- gas-phase reaction Rh(iPr-amd)3 → Rh(iPr-amd)2 + iPr-amd, iPr-amd: N,N'-diisopropylacetamidinato: PBE0-D3(BJ) minimum Rh-N distance to the leaving ligand in the reactant 2.066 angstrom, maximum Rh-N distance to the leaving ligand in the reactant 2.078 angstrom, sum of Wiberg-Mayer bond orders to the leaving ligand 0.89, Bader charge of the leaving ligand in the reactant -0.40 e, electronic dissociation energy to unrelaxed fragments 426 kJ/mol
- gas-phase reaction Rh(iPr-amd)(C2H4)2 → Rh(C2H4)2 + iPr-amd, iPr-amd: N,N'-diisopropylacetamidinato: PBE0-D3(BJ) minimum Rh-N distance to the leaving ligand in the reactant 2.085 angstrom, maximum Rh-N distance to the leaving ligand in the reactant 2.090 angstrom, sum of Wiberg-Mayer bond orders to the leaving ligand 0.82, Bader charge of the leaving ligand in the reactant -0.45 e, electronic dissociation energy to unrelaxed fragments 410 kJ/mol